crystal & space group & system & theory & remark & ²⁹Si Fermi contact term [MHz] & ²⁹Si dipolar hyperfine coupling T (A∥ = a$_{iso}$ + 2T) [MHz] \\
\hline
diamond cubic Si & - & $\mathrm{Ag_{Si}}$, charge -1, spin 1, about C3v symmetry, nucleus: Si with 4 Si at 2.36 Å, 5.94 Å from the atom with the most spin, mean of 6 alike & HSE06 & the ground state is unsure; the isotropic part lacks core polarization & -13.2 & -2.18 \\
beta-Si3N4 & P63/m & vacancy of N next to interstitial H, charge -1, spin 1/2, on the N site with 3 Si at a mean 1.74 Å, about C1 symmetry, nucleus: Si with 4 N at 1.73 to 1.74 Å, 3.08 Å from the atom with the most spin & r²SCAN on HSE06 geometries & this charge is never the stable one; the isotropic part lacks core polarization & -51.9 & -3.04 \\
4H-SiC & No. 186 & $\mathrm{W_{i}}$, 4H polytype, charge +3, spin 1/2, about Cs symmetry, nucleus: Si with 4 C at 1.83 to 1.99 Å and 1 W at 2.50 Å, 2.5 Å from the atom with the most spin, mean of 2 alike & DD-PBE0 on HSE06 geometries & the isotropic part lacks core polarization & 11.4 & -1.14 \\
α-quartz SiO$_{2}$ & - & $\mathrm{Nb_{Si}}$, charge -1, spin 1, about C2 symmetry, nucleus: Si with 4 O at 1.58 to 1.63 Å, 3.2 Å from the atom with the most spin, mean of 2 alike & HSE06 & the isotropic part lacks core polarization & -9.00 & -0.73 \\
sinoite (Si$_{2}$N$_{2}$O) & - & $\mathrm{Ti_{Si}}$, charge -2, spin 1, about C1 symmetry, nucleus: Si with 3 N at 1.64 to 1.76 Å and 1 O at 1.65 Å, 2.98 Å from the atom with the most spin, mean of 2 alike & r²SCAN on HSE06 geometries & this charge is never the stable one; the ground state is unsure; the isotropic part lacks core polarization & -12.9 & 0.60 \\